r²SCAN run on HfTiMo (No. 156) finished: volume per atom = 17.9 Å3/atom
r²SCAN run on NiIrH₆ (No. 2) finished: net magnetization = 0.01 μB/atom